DFT results

Y₆AsSb₅(010) surface [C2/m], t_film = 19.3 Å
functional: HISS
electronic DOS in a window of about ±0.2 eV centered on the Fermi energy: 0.127 states/eV per atom

Mg₃Au₂Ag₂ [R3̄m]
functional: LDA
electronic DOS in a window of about ±0.2 eV centered on the Fermi energy: 0.284 states/eV per atom